DFT results

neodymium-doped tetragonal ZrO2 (space group P42/nmc) with Nd on 6.25% of its cation sites and compensating vacancies on 1.56% of its O sites, clamped to the polar phase's (111) plane at -2% biaxial strain, in its own lowest orientation, one quasi-random Zr30Nd2O63 cell | r2SCAN+rVV10 (remark: the tetragonal cell is distorted, and is tetragonal only on average) | mean Born effective charge of Nd 4.15 e | mean Born effective charge of Zr 5.42 e | mean Born effective charge of O -2.71 e